Calculations on a film of lithium on silicon(111) with r²SCAN with HSE06 band edges (remark: this method failed a lab check: a barrier's change between two contacts on one III–V crystal; this method failed a lab check: a barrier's change between two nitrides or other such compounds on Si or Ge) yield an electron injection barrier of 0.249 eV and a hole injection barrier of 0.870 eV.
With r²SCAN+rVV10, we obtain for a trigonal BaMg₂Bi₂(0001)/cubic hafnium oxide (111) stack an ideal work of separation of 0.751 J/m^2, a minimum atom–atom distance between film and substrate of 1.99 angstrom and a potential step due to the interface dipole of 0.293 eV.
With r²SCAN+rVV10 with HSE06 band edges, we obtain for rhombohedral calcium cyanamide (11-20)/hexagonal cadmium sulfide (11-20) a barrier height for holes going from CaCN₂ to CdS of -0.178 eV and a barrier height for electrons going from CdS to CaCN₂ of 2.48 eV.
With r²SCAN+rVV10, we obtain for a tetragonal diplatinum silicide (112)/cubic FeCo(110) stack an ideal work of separation of 3.99 J/m^2, a minimum atom–atom distance between film and substrate of 2.49 angstrom and a contact potential difference Φ(Pt₂Si) − Φ(FeCo) of 0.323 eV.
Calculations on tetragonal AlInP₂(100) [zincblende (110)] with a cubic ScRh₃(110) overlayer with r²SCAN+rVV10 with HSE06 band edges (remark: this method failed a lab check: a barrier's change between two metals on one substrate) yield an electron injection barrier of 1.36 eV and a hole injection barrier of 0.827 eV.
Calculations on a tungsten diselenide/MoTeS heterobilayer with r²SCAN+rVV10 yield an areal binding energy of 17.8 meV Å⁻², a vertical distance between the layers of 3.43 angstrom and an interface dipole barrier of -0.108 eV.
With r²SCAN+rVV10, we obtain for a tin selenide (010) (Cmcm)/rhombohedral sodium nitrate (11-20) stack an ideal work of separation of 0.233 J/m^2, a minimum atom–atom distance between film and substrate of 2.98 angstrom and a potential step due to the interface dipole of 0.118 eV.
With r²SCAN+rVV10 with HSE06 band edges, we obtain for orthorhombic strontium stannate (010)/cubic strontium titanate (100) a barrier height for holes going from SrSnO₃ to SrTiO₃ of -0.495 eV and a barrier height for electrons going from SrTiO₃ to SrSnO₃ of -0.257 eV.
With r²SCAN+rVV10 with HSE06 band edges, we obtain for cubic sodium bromide (100)/cubic barium selenide (100) a barrier height for holes going from NaBr to BaSe of -2.22 eV and a barrier height for electrons going from BaSe to NaBr of 0.454 eV.
With r²SCAN+rVV10 with HSE06 band edges, we obtain for monolayer SnO on Ti(10-10) (remark: the sheet didn't stay whole; this method failed a lab check: a barrier's change between two contacts, against spectra) an electron injection barrier of 2.02 eV and a hole injection barrier of 1.97 eV.
With r2SCAN, we obtain for the (1 0 0) surface plane of L10 AgAu in P4/mmm, tetragonal a surface energy of 1.04 J/m^2.
Calculations on a KTa₀.₇₅Nb₀.₂₅O₃/lead hafnate heterostructure, (001) orientation, at the in-plane lattice constant of PbHfO₃ with a dielectric-dependent hybrid+SOC (remark: this method failed a lab check: barrier for electrons) yield a barrier height for electrons going from KTa₀.₇₅Nb₀.₂₅O₃ to PbHfO₃ of 0.878 eV.
With r²SCAN+rVV10, we obtain for Bi(0001) on MgWO4(010) (wolframite structure) an interface distance d_int of 2.86 angstrom.
With r²SCAN+rVV10, we obtain for Pm-3m RbCaF3(110) on Fd-3m C(110) a minimum atom–atom distance between film and substrate of 1.47 angstrom.
Calculations on Fm-3m ZrN(100) on I4/mmm SrO2(001) with r²SCAN+rVV10 with HSE06 band edges (remark: this method failed a lab check: a barrier's change between two metals on one substrate) yield an electron injection barrier of 3.88 eV and a hole injection barrier of 0.823 eV.
With r²SCAN+rVV10 with HSE06 band edges, we obtain for Fd-3m SrPd2(100) on I-42m Cu2HgSiTe4(001) (remark: this method failed a lab check: a barrier's change between two metals on one substrate) an electron injection barrier of 0.358 eV and a hole injection barrier of 0.336 eV.
Calculations on a trigonal tantalum hemicarbide (10-10)/cubic copper(100) stack, lattice match 2 with r²SCAN+rVV10 yield an ideal work of separation of 4.21 J/m^2, a minimum atom–atom distance between film and substrate of 2.48 angstrom and a contact potential difference Φ(Ta₂C) − Φ(Cu) of -0.303 eV.
With r²SCAN+rVV10 with HSE06 band edges, we obtain for a BiITe/Mo₀.₇₅W₀.₂₅Te₂ heterobilayer a barrier height for electrons going from Mo₀.₇₅W₀.₂₅Te₂ to BiITe of -0.918 eV.
With HSE06 with r²SCAN's spin-orbit shift, we obtain for an antimony telluride/platinum dioxide heterobilayer a theoretical Eg(PtO₂) of 3.43 eV and a theoretical Eg(Sb₂Te₃) of 0.718 eV.
With r²SCAN+rVV10, we obtain for a cubic gallium arsenide (110)/rhombohedral strontium cyanamide (01-12) stack, lattice match 2 an ideal work of separation of 0.562 J/m^2, a minimum atom–atom distance between film and substrate of 2.01 angstrom and a potential step due to the interface dipole of 1.99 eV.
Calculations on monoclinic neodymium disulfide (100)/tetragonal copper indium diselenide (110) with r²SCAN+rVV10 with HSE06 band edges (remark: 4f levels left out) yield a barrier height for holes going from NdS₂ to CuInSe₂ of -0.512 eV and a barrier height for electrons going from CuInSe₂ to NdS₂ of -0.237 eV.
Calculations on a silver niobate/Ca₀.₅Pb₀.₅SnO₃ heterostructure, (001) orientation, at the in-plane lattice constant of SrTiO₃ with a dielectric-dependent hybrid+SOC (remark: this method failed a lab check: barrier for electrons) yield a barrier height for electrons going from AgNbO₃ to Ca₀.₅Pb₀.₅SnO₃ of 1.40 eV.
Calculations on HfSb on an a-Al₂O₃ substrate with r2SCAN (remark: a learned potential made the glass) yield a vacuum work function of the separated metal slab of 4.03 eV and an unrelaxed interfacial separation energy per unit area of 1.08 J/m^2.
Calculations on a cubic gallium phosphide (110)/monoclinic tantalum oxynitride (100) stack with r²SCAN+rVV10 yield an ideal work of separation of 0.401 J/m^2, a minimum atom–atom distance between film and substrate of 1.68 angstrom and a potential step due to the interface dipole of -0.543 eV.